Within r²SCAN+rVV10, trigonal PdTe₂ in P3̄m1 is found to have a density ρ of 8.16 g/cm^3, an E_hull (compound itself excluded from the hull) of -53 meV per atom, a cohesive energy (E_coh) of 3.47 eV per atom and a Fermi-level density of states of 0.47 per eV per atom. Experimentally, PdTe2 (P-3m1) has a density of 8.33 g/cm³ (Cd(OH)2 (C6) type, single crystal, pycnometry).
rhombohedral Mg₄Rh₅In in R3̄m was studied in r2SCAN, where its cell volume per atom equals 15.1 Å3/atom.
cubic PaTc₂Al in Fm3̄m was studied in r2SCAN, where its net spin moment equals 0.00 Bohr magnetons per atom.
orthorhombic TiSn₇O₁₆ in Immm was studied in HSE06, where its calculated E_g^SOC equals 3.39 eV.
Within the study of doping limits (r²SCAN, against HSE06's band edges), tetragonal Cu₂InAlSe₄ in I4̄ is found to have a p-type doping limit above the VBM of -0.13 eV, an n-type doping limit below the CBM of 0.38 eV and a larger of the doping-limit offsets E_C − E_lim(n) and E_lim(p) − E_V of 0.38 eV.
Within r2SCAN, monoclinic Ba₂Mg₂(PO₄)₂(SeO₃) in P2₁/c is found to have a calculated band-gap energy of 5.24 eV.
Within r²SCAN+rVV10, orthorhombic InSbSe in Pbam is found to have an E_b (hydrogenic donor) of 11.3 meV, a hydrogenic donor radius of 48.3 Å and a static dielectric constant for point-charge screening of 13.2.
monoclinic MgAlO(PO₄) in P2₁/c was studied in r2SCAN, where its enthalpy of formation equals -2.95 eV per atom. In the lab, MgAlO(PO4) (phase not stated) shows a formation enthalpy of -2405 kJ/mol.
Within HSE06, triclinic Ba₂₄CoMo₇O₄₈ in P1̄ is found to have a calculated band-gap energy of 1.14 eV.
Within HSE06, monoclinic CdGeO₃ in C2/c is found to have a calculated smallest direct gap of 3.43 eV.
Within r2SCAN, Ni3CuGa in Pnma is found to have a density ρ of 9.23 g/cm^3, an E_hull (compound itself excluded from the hull) of 30 meV per atom, a cohesive energy (E_coh) of 4.33 eV per atom and a Fermi-level density of states of 0.56 per eV per atom.
Within r²SCAN+rVV10, trigonal ZrTaTe₄ in P3̄m1 is found to have a density ρ of 7.47 g/cm^3, an E_hull (compound itself excluded from the hull) of 43 meV per atom, a cohesive energy (E_coh) of 4.71 eV per atom and a Fermi-level density of states of 0.57 per eV per atom.